AgLiO (P6₃/mmc) (on the lattice of NaLiO) was studied in SCAN (remark: doubtful), where its density of states within about 0.2 eV of the Fermi level equals 0.084 states/eV per atom. Within PBE+U, RbTbVO₄ (Pbcm) is found to have a volume of 14.5 Å³/atom. Within DFT (PBEsol), SnGeTe2 (Pm) is found to have a formation energy of -0.17 eV/atom. Within DFT (PBEsol), Zn₄GeSiO₈ (I4̄) (+4.5% uniaxial strain along [100], other dimensions held) (remark: doubtful) is found to have a hole mass (harmonic mean over directions) of 3.247 m_e. Ti₄V₃N₇ (C2/m) was studied in DFT (PBEsol), where its formation energy equals -1.66 eV/atom. CoPt3SiGe3 (Pm) was studied in revTPSS, where its density of states within about 0.2 eV of the Fermi level equals 0.305 states/eV per atom. Fe₄Co₅Ni (Cmmm) was studied in DFT (PBE), where its magnetic moment equals 1.96 μB/atom. PdRuSi (P6̄2m) (+1% biaxial strain in the (0001) plane) was studied in DFT (PBE), where its density of states within about 0.2 eV of the Fermi level equals 0.983 states/eV per atom and its largest spin moment on one atom equals 0.001 μB. AuAg₂PdIn (R3m) (-1.2% biaxial strain in the (0001) plane) was studied in DFT-LDA, where its density of states within about 0.2 eV of the Fermi level equals 0.309 states/eV per atom. Within DFT (PBEsol), Cs2BaHfS4 (P-3m1) (remark: doubtful: it includes the strain energy of another functional's geometry) is found to have a formation energy of -1.33 eV/atom. Within DFT-LDA, PdNiGe₂ (P2₁/m) (-2.25% uniaxial strain along [010], other dimensions held) is found to have a density of states within about 0.2 eV of the Fermi level of 0.347 states/eV per atom. TaWNbAsP₂ (Cm) was studied in MACE-MPA-0 (machine-learned potential), where its lowest optical phonon at the zone centre (negative if imaginary) equals 78.51 cm⁻¹. SnGeSc2Sb2S8 (C222) (+4.5% biaxial strain in the (001) plane) was studied in rSCAN, where its calculated band gap equals 0.25 eV. Within DFT (PBE), Tb₃Fe₂Cu₂Pb₄ (C2/m) is found to have a formation energy of -0.16 eV/atom. Hf2Zr4Ni3Pt3Ge6 (P-4m2) (+2.25% shear strain between [100] and [001]) was studied in PBE+SOC (remark: doubtful: it includes the strain energy of another functional's geometry), where its energy relative to the unstrained cell equals 2.405 meV/atom. Within rev-vdW-DF2, Ti₂NiCu (P2₁/m) (remark: doubtful: it includes the strain energy of another functional's geometry) is found to have a formation energy of -0.23 eV/atom. Within DFT-LDA, ordered Hf₀.₇₅Zr₀.₂₅O₂ (Amm2) (-1.6% uniaxial strain along [010]) is found to have a calculated band gap of 4.33 eV. hcp Cd was studied in DFT (PBEsol), where its lattice constant a equals 2.940 Å, its lattice constant c equals 5.660 Å, its density equals 8.813 g/cm³, its mean distance to the nearest neighbour equals 2.940 Å, its shortest distance from Cd to its first shell of neighbours equals 2.940 Å and its longest distance from Cd to its first shell of neighbours equals 3.300 Å. As measured, it has a = 2.98 Å and a density of 8.64 g/cm³ (hcp, 293 K). Hf₂CSi (R3̄m) (on the lattice of Nb2CSi) was studied in LAK, where its density of states within about 0.2 eV of the Fermi level equals 0.287 states/eV per atom and its mean Fermi velocity equals 6.470 10⁵ m/s. Within DFT (PBEsol), C14 Laves phase ThMn₂ (P6₃/mmc) is found to have a volume of 16.2 Å³/atom. Within DFT (PBE), Mo₃NbC₃Si (Immm) (on the lattice of Ta3NbC3Si) is found to have a density of states within about 0.2 eV of the Fermi level of 0.814 states/eV per atom. Within r2SCAN meta-GGA, AuCoIn₂Sn₆ (C2) (remark: doubtful) is found to have a density of states within about 0.2 eV of the Fermi level of 0.405 states/eV per atom. Li₄ZrS₃O (Cmc2₁) (-1.6% uniaxial strain along [100]) was studied in DFT (PBE), where its longest distance from O to its first shell of neighbours equals 2.111 Å and its mean transverse strain equals 0.413 %. Within r2SCAN meta-GGA, Sr₂ZrRuO₆ (P4/mmm) is found to have a magnetic moment of 0.21 μB/atom.